Calculations on rhombohedral Zn2In2S5 (space group No. 160) with r2SCAN+rVV10 yield a net moment of 0.00 μB/atom.
Calculations on Cs2Zn3O4 (space group C2/c) with r2SCAN+rVV10 yield a net moment of 0.00 μB/atom.
With our DFT code (PBEsol), we obtain for ML MoS2 structure no. 547479 (additional atoms: 2 Mo, 1 Pd) an energy from the start of -3.49 eV.
Calculations on ordered chalcopyrite ZnSnP2 with r2SCAN+rVV10 yield an energy of formation of -0.27 eV/atom. In the lab, it shows a formation enthalpy of -86.6 kJ/mol, or -0.224 eV/atom.
With hybrid DFT (HSE06), we obtain for Bi2ZnTiO6 (space group I4mm) a calculated band gap of 2.73 eV.
Calculations on AlN with 4% GaN, doped with 10^15.5 cm⁻³ Mg, grown at 1100 °C with anion share 1 and 10^0 bar of hydrogen, annealed at 1000 °C with VASP (PBEsol with hybrid band edges) (remark: hydrogen from H2 or its compound with the anion, whichever gives it the lower chemical potential) yield an acceptor level of 1.19 eV.
With DFT (r2SCAN), we obtain for Tb2CH2 (space group P-3m1) a volume of 14.2 Å³/atom.
With r2SCAN+rVV10, we obtain for tetragonal KPbOF (space group No. 129) an energy of formation of -2.02 eV/atom.
Calculations on hexagonal ordered K0.5Na0.5O (space group No. 194) with hybrid DFT (HSE06) yield a calculated least direct gap of 3.59 eV.
With G0W0@r2SCAN, we obtain for NaPF6 (space group Fm-3m) a least direct gap by G0W0 from r2SCAN of 13.48 eV and an excess of the least direct gap over the band gap by G0W0 from r2SCAN of 0.00 eV.
Calculations on the Hg impurity in 1000-nm-thick Ga19In17N36 with a doping concentration of 3 × 10¹⁶ cm⁻³ with drift-diffusion with HSE06 capture coefficients and PBE+U band edges corrected to HSE06 yield an open-circuit voltage of 1.34 V.
With DFT (r2SCAN), we obtain for orthorhombic CuNb3PS4 (space group No. 25) a density of 5.19 g/cm³, a cohesive energy of 5.33 eV/atom and a states at Fermi level of 0.362 per eV per atom.
With DFT (PBE), we obtain for tetragonal Zr6Au2O (space group No. 139) a net moment of 0.00 μB/atom.
Calculations on tetragonal HfHg (space group No. 129) (NM calculation) with DFT (r2SCAN) yield an energy of formation of -0.08 eV/atom.
With DFT (PBE), we obtain for cubic CaPd2In (space group No. 225) a density of 7.79 g/cm³, an energy above competing phases of 9 meV/atom, a cohesive energy of 3.56 eV/atom and a states at Fermi level of 0.50 per eV per atom.
With DFT (r2SCAN), we obtain for tetragonal LaZrSi (space group No. 129) a largest atomic moment of 0.20 μB, a magnetisation of 0.05 T and a size of the spin polarisation at Fermi level of 10 %.